HSE06 (partly with r2SCAN force constants) + T-matrix and Boltzmann transport run on w-aluminium nitride, Gd incorporated on the Al sublattice (GdAl), defect charge q = 0, n_def = 1 × 10^20 cm^-3, orientation-averaged (remark: the same calculation in r2SCAN missed its lab check) finished: relative lowering of the 300 K lattice thermal conductivity = 67 %, excess thermal resistivity at 300 K = 5.9 m K/kW
PBEsol (partly with r2SCAN force constants) + T-matrix and Boltzmann transport run on 3C-SiC [F-43m], Gd on Si's site, charge -1, no free-carrier scattering, 1e20 defects/cm³ (remark: the same calculation in r2SCAN missed its lab check on dopants that give free carriers; the defect's scattering is probably a little low; from a small supercell, whose images affect the defect strongly) finished: relative lowering of the 300 K lattice thermal conductivity = 67 %, excess thermal resistivity at 300 K = 4.3 m K/kW
r2SCAN + T-matrix and Boltzmann transport run on zinc-blende gallium(III) antimonide [F4̄3m], Ge incorporated on the Ga sublattice (GeGa), charge state +1, free-carrier scattering neglected, defect concentration 1 × 10²⁰ cm⁻³ (remark: this method missed its lab check on dopants that give free carriers; the defect's scattering is probably a little low; the change in the bonds probably reaches beyond the atoms calculated) finished: relative lowering of the 300 K lattice thermal conductivity = 5.4 %, excess thermal resistivity at 300 K = 1.6 m K/kW
HSE06 (partly with r2SCAN force constants) + T-matrix and Boltzmann transport run on zinc-blende aluminium arsenide [F4̄3m], Sb incorporated on the Al sublattice (SbAl), charge state +2, free-carrier scattering neglected, defect concentration 1 × 10²⁰ cm⁻³ (remark: the same calculation in r2SCAN missed its lab check on dopants that give free carriers; the defect's scattering is probably a little low; from a small supercell, whose images affect the defect strongly) finished: relative lowering of the 300 K lattice thermal conductivity = 64 %, excess thermal resistivity at 300 K = 18 m K/kW
HSE06 (partly with r2SCAN force constants) + T-matrix and Boltzmann transport run on B3 aluminum monophosphide, aluminum monovacancy (V_Al), charge state -3, free-carrier scattering neglected, defect concentration 1 × 10²⁰ cm⁻³ (remark: the same calculation in r2SCAN missed its lab check on dopants that give free carriers; the defect's scattering is probably a little low; the change in the bonds probably reaches beyond the atoms calculated; a lower structure may have been missed; this charge state may not be the stable one) finished: relative lowering of the 300 K lattice thermal conductivity = 59 %, excess thermal resistivity at 300 K = 14 m K/kW
HSE06 (partly with r2SCAN force constants) + T-matrix and Boltzmann transport run on ZnInGaO4 [R3m], Be on Ga's site, ordered model, charge -1, no free-carrier scattering, 1e20 defects/cm³, averaged over directions (remark: the same calculation in r2SCAN missed its lab check on dopants that give free carriers; the defect's scattering is probably a little low; the real, disordered material conducts heat much less well; probably a little high, from the phonon mesh) finished: relative lowering of the 300 K lattice thermal conductivity = 14 %, excess thermal resistivity at 300 K = 6.7 m K/kW
HSE06 (partly with r2SCAN force constants) + T-matrix and Boltzmann transport run on MgO [Fm-3m], Mn on Mg's site, neutral, 5 unpaired electrons, 1e20 defects/cm³ (remark: the same calculation in r2SCAN missed its lab check; leaves out scattering by the defect's spin or reorientation) finished: relative lowering of the 300 K lattice thermal conductivity = 15 %, excess thermal resistivity at 300 K = 3.2 m K/kW
HSE06 (partly with r2SCAN force constants) + T-matrix and Boltzmann transport run on cubic diamond (carbon), substitutional In atom (InC), charge state +1, 2 unpaired electrons, free-carrier scattering neglected, defect concentration 1 × 10²⁰ cm⁻³ (remark: the same calculation in r2SCAN missed its lab check on dopants that give free carriers; leaves out scattering by the defect's spin or reorientation; rough, as its spin state depends on the k-points) finished: relative lowering of the 300 K lattice thermal conductivity = 85 %, excess thermal resistivity at 300 K = 2.2 m K/kW